Computed values

We ran DFT-PBEsol on LaCN2Cl [P2_1/m] (under biaxial strain of -3.6% in the (001) plane, other dimensions fixed) and found that its energy relative to the unstrained cell is 35.07 meV/atom and its mean in-plane stress, positive in tension is -10.73 GPa.
We ran DFT (r2SCAN) on La2NiCu [P4/mmm] and found that its density is 7.182 g/cm³, its mean distance to the nearest neighbour is 3.087 Å, its lattice constant a is 3.585 Å, its lattice constant c is 7.195 Å and its shortest distance from Ni to another atom is 3.065 Å.
When RhAu5 [C2/m] is calculated with PET-OMat-S (machine-learned potential) (remark: without LO-TO splitting), the highest zone-center phonon frequency is 167 cm-1.
When Pt9AlSn2 [P4/mmm] is calculated with DFT (r2SCAN), the volume is 15.8 Å³/atom.
When PdNb2O6 [C2/m] is calculated with DFT (LDA) (remark: doubtful: it includes the strain energy of another functional's geometry), the formation energy is -2.23 eV/atom.
When Co4Al3Ge [Pmmm] is calculated with DFT-PBEsol, the longest distance from Al to its first shell of neighbours is 2.851 Å.
When C5H10N2O6 [P2_1] (under 2 GPa) is calculated with DFT (LDA), the calculated band gap is 4.62 eV.
We ran SevenNet-0 (machine-learned potential) on Lu2ScAuO6 [P-1] and found that its shear modulus (Hill average) is 66.45 GPa, its Young's modulus (Hill average) is 173.8 GPa, its Poisson's ratio (Hill average) is 0.308, its longitudinal speed of sound in a polycrystal is 5.133 km/s, its transverse speed of sound in a polycrystal is 2.705 km/s and its elastic Debye temperature is 387.2 K.